1. ScZr2Rh4Zn (space group R-3m, no. 166), +3% biaxial strain in the (11-20) plane: DFT-LDA density of states within about 0.2 eV of the Fermi level 0.561 states/eV per atom
2. MnAu4Mg3 (space group I4/mmm, no. 139): r2SCAN meta-GGA density of states within about 0.2 eV of the Fermi level 0.291 states/eV per atom, spin polarisation near the Fermi level -6.22 %, largest spin moment on one atom 4.141 μB
3. Zr6FeBi2 (space group P-62m, no. 189): HSE06 hybrid DFT density of states within about 0.2 eV of the Fermi level 0.505 states/eV per atom
4. YSc2InN (space group P4/mmm, no. 123), +3% biaxial strain in the (100) plane: DFT-LDA density of states within about 0.2 eV of the Fermi level 0.530 states/eV per atom
5. Ti3NbC2N2 (space group R-3m, no. 166), at 9 GPa: r2SCAN meta-GGA density of states within about 0.2 eV of the Fermi level 0.351 states/eV per atom
6. Sc2CS (space group P-4m2, no. 115): AM05 density of states within about 0.2 eV of the Fermi level 0.144 states/eV per atom
7. Ti2Ru7 (space group Fmmm), +1% uniaxial strain along [001]: optB88-vdW density of states within about 0.2 eV of the Fermi level 1.280 states/eV per atom
8. CoPt2Cu2 (space group P-3m1): PBEsol+SOC density of states within about 0.2 eV of the Fermi level 0.816 states/eV per atom, largest spin moment on one atom 1.806 μB, largest orbital moment on one atom, in size 0.101 μB
9. beta-MoNi4, +2% biaxial strain in the (110) plane: mBEEF density of states within about 0.2 eV of the Fermi level 1.012 states/eV per atom
10. Ti2NbVSi4 (space group Pmmm): DFT-LDA density of states within about 0.2 eV of the Fermi level 0.557 states/eV per atom
11. face-centered cubic Rh: revTPSS density of states within about 0.2 eV of the Fermi level 1.274 states/eV per atom, mean Fermi velocity 6.228 10⁵ m/s
12. CaAgBi (space group P4/nmm, no. 129): DFT-LDA density of states within about 0.2 eV of the Fermi level 0.100 states/eV per atom